Computed values

| Crystal | Space group | System | Functional | Result |
|---|---|---|---|---|
| LaNiGa | P6<sub>3</sub>/mmc | point defect V<sub>Ga</sub><sup>0</sup>, 24-atom supercell, elemental reference states | PBEsol | formation energy E<sub>f</sub> 1.74 eV |
| Zr<sub>2</sub>Pd<sub>2</sub>AlSb(110) | I-42d | film 4.4 angstroms in thickness | PBEsol | ⟨d<sub>NN</sub>⟩ 2.581 Å; film thickness measured between the outermost atomic centers 2.531 Å; minimum atomic pair distance r<sub>min</sub> 2.519 Å |
| Ga<sub>3</sub>Al<sub>2</sub>N<sub>2</sub>P<sub>3</sub> | I-4m2 | point defect Ga<sub>Al</sub><sup>0</sup>, 50-atom simulation cell | HSE06 | avg. 1NN radial relaxation around the defect (+ outward, − inward) 0.057 Å; maximum host-atom displacement 0.057 Å |
| SnSi<sub>5</sub>Ge<sub>8</sub> | Cm | - | PBEsol | E<sub>form</sub> 0.04 eV per atom |